Simulation summary

* ordered Cd₀.₅Hg₀.₂₅Zn₀.₂₅S (Cm, no. 8): DFT-PBEsol ΔEf -0.50 eV/atom
* Ti₃NbSi₈ (Cm, no. 8): DFT-PBEsol ΔEf -0.62 eV/atom
* high-temperature clinoenstatite (MgSiO₃) (C2/c, no. 15): PW91 (remark: doubtful: it includes the strain energy of another functional's geometry) ΔEf -2.81 eV/atom; vs experiment: MgSiO3 (enstatite (orthorhombic), Pbca): formation enthalpy -1545.6 kJ/mol (298.15 K)
* Pb₂HfNbO₆ (P4/mmm, no. 123): DFT-PBE ΔEf -2.26 eV/atom
* alpha-Ge₃N₄: DFT-PBE (remark: doubtful: it includes the strain energy of another functional's geometry) ΔEf -0.04 eV/atom; vs experiment: Ge3N4 (phase not stated): formation enthalpy -65.3 kJ/mol (298 K)
* Sn₅C₃ (Cm, no. 8): rSCAN (remark: doubtful: it includes the strain energy of another functional's geometry) ΔEf 0.92 eV/atom
* ordered SnS₀.₈Te₀.₂ (I4/m, no. 87): DFT-PBEsol ΔEf -0.39 eV/atom
* Zr2RuNiSi2 (R-3m): DFT-PBEsol ΔEf -0.38 eV/atom
* ZrSiO₄ (F-43m, no. 216): DFT-r2SCAN ΔEf -3.20 eV/atom; vs experiment: ZrSiO4 (phase not stated): formation enthalpy -2033 kJ/mol (298 K)
* Mg₂GeTiO₆ (P4/mmm, no. 123): DFT-PBEsol ΔEf -2.22 eV/atom
* ScGaO3 (Pm-3m): MACE-MPA-0 (machine-learned potential) ΔEf -1.70 eV/atom
* CdZn3O4 (P3m1): PW91 ΔEf -1.48 eV/atom
* TaS (P6₃/mmc, no. 194): DFT-r2SCAN ΔEf -0.78 eV/atom
* ReRu2Si (Fm-3m): DFT-PBE ΔEf 0.15 eV/atom
* GeSc₂Te₄ (R3m, no. 160): DFT (LDA) ΔEf -0.91 eV/atom
* LaWAs₃ (R-3c, no. 167): PET-OMat-S (machine-learned potential) ΔEf -0.34 eV/atom
* ordered chalcopyrite ZnSnP₂: DFT-r2SCAN ΔEf -0.27 eV/atom; vs experiment: formation enthalpy -86.6 kJ/mol
* ordered InSbSe₀.₅Te₂.₅ (Cm, no. 8): RPBE+D3 (remark: doubtful: it includes the strain energy of another functional's geometry) ΔEf -0.26 eV/atom
* Ba2SrTi3O9 (Pmm2): SevenNet-l3i5 (machine-learned potential) ΔEf -3.11 eV/atom
* NaAgNb₂O₆ (R3, no. 146): WC (remark: doubtful: it includes the strain energy of another functional's geometry) ΔEf -2.25 eV/atom
* SnTiSi₂O₈ (Pmmm, no. 47): WC (remark: doubtful: it includes the strain energy of another functional's geometry) ΔEf -2.40 eV/atom
* AuO₂ (Cmcm, no. 63): MACE-MPA-0 (machine-learned potential) (remark: doubtful: it includes the strain energy of another functional's geometry) ΔEf 0.14 eV/atom
* ordered Sn₀.₄Ge₀.₆Te (C2/m, no. 12): MACE-MPA-0 (machine-learned potential) ΔEf -0.18 eV/atom
* GaBP₂ (P3m1, no. 156): MS2 (remark: doubtful: it includes the strain energy of another functional's geometry) ΔEf -0.19 eV/atom
* CoSi (Fm-3m, no. 225): SCAN (remark: doubtful: it includes the strain energy of another functional's geometry) ΔEf 0.28 eV/atom; vs experiment: CoSi (P213): formation enthalpy -100 kJ/mol (298 K)
* ordered AlAs₀.₅Sb₀.₅ (Ima2, no. 46): SevenNet-0 (machine-learned potential) ΔEf -0.32 eV/atom
* BiAl₃O₆ (Pm, no. 6): rSCAN (remark: doubtful: it includes the strain energy of another functional's geometry) ΔEf -2.56 eV/atom
* Y2SbTe2S (P-3m1): SevenNet-0 (machine-learned potential) (remark: doubtful: it relaxed to a cell whose proportions differ from the given one's by over 8%) ΔEf -1.16 eV/atom
* Pt₃Zn₃Sb₂ (Pmm2, no. 25): PET-OMat-S (machine-learned potential) ΔEf -0.19 eV/atom
* NbMo3S7Se (P3m1): rev-vdW-DF2 (remark: doubtful: it includes the strain energy of another functional's geometry) ΔEf -1.01 eV/atom
* ZnSnN₂ (P3m1, no. 156): SevenNet-l3i5 (machine-learned potential) ΔEf 0.11 eV/atom
* In₂Ga₃AlSb₆ (P3m1, no. 156): PBE+D3(BJ) ΔEf -0.07 eV/atom